Simulation summary

Calculations on ordered AlP0.5As0.5 in P-1, #2 with r2SCAN yield a volume per atom of 17.0 A^3/atom. With PET-OMat-S (machine-learned potential), we obtain for BaPd2P4 in I4/mmm a volume per atom of 20.2 A^3/atom.